DFT results

triclinic NaCo₅O₆ (P1) / r2SCAN+U / computed VBM–CBM gap 0.9 eV
NbHSe2 (P63/mmc) / vdW-DF-cx / mean atomic volume 17 A^3/atom
LiOH (P4/nmm), compare: structure / PBE against the same structure / PBE energy above the lower-lying structure in the trial's report -10 meV atom⁻¹
cubic Co₃InC (Pm3̄m) / PBE / mean atomic volume 11 A^3/atom
Sr7Co2O10 (Imm2) / r²SCAN (remark: the magnetic order is undecided) / largest local moment 2.14 Bohr magnetons / Js 0.00 T / magnitude of the spin polarization at the Fermi level 0.0 % / energy by which FM order is favored over the best competing order -1 meV per magnetic atom
Nb₂Co₃Si Laves phase / r²SCAN / mean atomic volume 13 A^3/atom
orthorhombic LiCaBi (Pnma) / HSE06 / computed minimum vertical gap between the valence and conduction bands 1.03 eV
tetragonal Be₃P₂ (P4₂/nmc) / diffusion Monte Carlo on cohesion (with LDA's fixed nodes, against r2SCAN) / DMC correction to the cohesive energy -0.31 eV per atom